Simulation summary

Formula & Space group & System & Method & Remark & Result \\
\hline
initially bare Ir(100), after adsorbing 27.2 F per nm² & - & 1.18 nm² cell & rev-vdW-DF2//r2SCAN+rVV10 & a rebuilt layer, which a real surface needn't reach; r2SCAN+rVV10 missed its lab check on level shifts & work function 7.88 eV; work function shift with respect to the unmodified surface 2.07 eV \\
amorphous SiO$_2$ with 4.1 F atoms/nm² & - & N atom (bonded to 3 H, and to Si of the surface; donating an H bond to F) of intact adsorbed NH3, adsorbed at an areal density of 0.69/nm² & r2SCAN on r2SCAN+rVV10 geometries & one small patch, and a learned potential made the glass; the surface is metastable, as it has a lower form & ground-state q$_{Bader}$(N) -1.30 e; final-state partial charge on N from Bader analysis, including the charge of the core hole -1.45 e; extra electrons in the adsorbate's Bader volumes with the core hole relative to the ground state (overestimate of charge transfer) 0.14 \\
defect complex of an oxygen vacancy and an added hydrogen atom near the a-HfO$_2$/a-SiO$_2$ heterointerface & - & within non-crystalline SiO$_2$, 0.8 Å from interface no. 1 & HISS & one site in one model; not checked against measurements & energy of reaction for passivation, atoms referenced to H$_2$ molecules, Fermi energy at midgap of a-HfO$_2$ (negative = exothermic) -0.11 eV \\
Y$_2$Si$_2$O$_7$ in non-crystalline form & - & reaction Si-O + NH3 → Si-NH2 + H-O of one molecule with one Si-O bond, attack on Si bonded to 4 O, cleaving one typical 1.67 Å bond to O that bridges 2 Si at 123° & r2SCAN on r2SCAN+rVV10 geometries & barely checked against measurements; a learned potential made the glass; other bonds change too; probably about 0.2 eV too low, to judge by coupled cluster on molecules; the search is unsure in glasses with a metal & energy of the activated complex relative to the free gas and the bare glass 2.98 eV \\
pristine (0001) facet of hexagonal-phase La$_2$O$_3$ & - & surface O atom (bonded to 3 La, and to Mo of the adsorbate; 0.3 Å above the adsorbate-free surface's top heavy atom) beside intact adsorbed MoO2Cl2, adsorbed at an areal density of 0.83/nm² & HSE06 ΔSCF on r2SCAN+rVV10 geometries & its lab check passed, but had no case like this; a little less sure, as it converged slowly & BE(O 1s) relative to E$_{vac}$ of the surface prior to adsorption (single-line experimental calibration) 534.96 eV \\
m-HfO$_2$ & - & $\mathrm{W_{Hf}}$-$\mathrm{V_{O}}$, at the O site with 3 Hf neighbors (average distance 2.08 Å), spin moment 2 μB in the -2 charge state and 1 μB in the -3 charge state & DD-r2SCAN & the spin is unsure & configuration coordinate displacement ΔQ for the -2/-3 transition 2.40 amu^½ Å; maximum displacement of any atom between the q = -2 and q = -3 geometries 0.09 Å \\
splitting of the Zn(OH)(H$_2$O)$_2$-OZn(OH)(H$_2$O)$_2$ cluster at its Zn-O linkage by HF$_2$⁻ in aqueous medium (model for IGZO, ITO and other In, Ga, Zn or Sn oxides) & - & 3 extra explicit H2O, [etchant] = 1 M, incoming ligand coordinates to the metal first & ωB97M-V/C-PCM//B3LYP-D4 & this method missed its lab check; the metal has fewer neighbors than in many solids, so may react far more easily than its film; the metal may hold too few waters; ωB97M-V's barriers on metals are below measured ones; forms with a further bridge, which can be much lower, were left out & largest free energy barrier at 25 °C measured from the reactants or any preceding minimum 40.2 kJ mol⁻¹ \\
ordered GeSe$_{0.25}$S$_{0.75}$ & P$\bar{1}$, #2 & $\mathrm{Ti_{Ge}}$ defect, chemically ordered alloy, 2i site, 3 S neighbors, mean bond length 2.44 Å & r2SCAN+rVV10 & the spin is unsure & on-site magnetic moment of Ti in the -2 charge state, integrated over the PAW sphere 1.30 μ_B \\